First-principles data

lead indium neptunium bromide (PbIn₂NpBr₈) (space group P2/m) | r2SCAN+rVV10 | Np–Br nearest-neighbor distance 2.71 Å | Pb–Br nearest-neighbor distance 3.00 Å | In–Br nearest-neighbor distance 3.03 Å
zirconium antimonide (ZrSb) (space group P6₃/mmc) | r2SCAN+rVV10 | Zr–Sb nearest-neighbor distance 2.93 Å